First-principles data

The (0001) surface of YbMg2Sb2 in P-3m1 (22.2 Å film) was studied in r2SCAN+D3(BJ) (remark: 4f levels left out), where its calculated lowest direct bandgap equals 2.175 eV.